vdW-DF3-opt2 run on LiGeBiTe3 (space group P3m1) finished: orientationally averaged effective hole mass (harmonic average) = 0.344 m_0
r²SCAN+D3(BJ) run on Sn4S6SeTe (space group P3m1), neutral antisite Se on the Sn sublattice (site 4 of 4), supercell size: 36 atoms, reference: pure elements finished: energy of formation = 2.7 eV
r²SCAN+rVV10 run on tritin tetroxide (Sn3O4) (space group P21/c), Na at the Sn position (3-fold site), 1 out of 12 finished: ΔE_sub = 1.0 eV
DFT-HSE06 run on (100)-oriented HfZrCoSi2 surface (space group I-4m2), 7.6 Å thick finished: total magnetic moment per atom = 0.5 Bohr magnetons per atom
DFT-r2SCAN run on YbMgGe (space group Pnma) (remark: doubtful) finished: near-Fermi-level density of states (DOS, window half-width ≈ 0.4 eV) = 4.897 states/eV per atom
DD-r²SCANH run on YScGa2N4 (space group P2/m) finished: theoretical maximum gap around the Fermi energy = 2.680 eV, theoretical energy gap between occupied and unoccupied states = 2.680 eV
DFT (LDA) run on Zr8Ir3Rh3Co2 (space group Cm) (remark: doubtful: it includes the strain energy of another functional's geometry) finished: ΔHf = -0.7 eV/atom
r²SCAN+rVV10 run on (001)-oriented YNiAu surface (space group P21/c), 3.4 Å thick finished: theoretical bandgap = 0.0 eV
rev-vdW-DF2 run on (001)-oriented tetragonal cesium superoxide surface, 14.3 Å thick finished: E_vac − EF = 4.3 eV
DFT-PBEsol run on HMgOF (space group Pmn21) finished: ΔHf = -2.5 eV/atom
r²SCAN+SOC run on Ir3CuZn4 (space group I4/mmm), Li at the Zn position, doped with 25% lithium finished: near-Fermi-level density of states (DOS, window half-width ≈ 0.4 eV) = 0.549 states/eV per atom
DFT-PBEsol run on Y3NiCu2Al3 (space group P31m), neutral Cu self-interstitial, supercell size: 27 atoms, reference: pure elements finished: energy of formation = 1.5 eV
DFT (LDA) run on SnZrBr6 (space group C2/m), nanosheet, 2 ML finished: conduction band minimum below the vacuum level = 4.7 eV
DFT-PBEsol run on VW4O12 (space group I4/mmm), neutral missing W atom, cell size N_atoms = 34 (remark: doubtful) finished: net μ_spin per cell = 0.000 μ_B, max. atomic spin moment ms = 0.000 μ_B
r²SCAN+rVV10 run on (100)-oriented LaCoAl surface (space group Pbcm), 16.7 Å thick finished: theoretical bandgap = 0.0 eV
rVV10 run on BiRhBr6 (space group C2), nanosheet, 3 ML finished: conduction-band effective mass = 4.17 m_0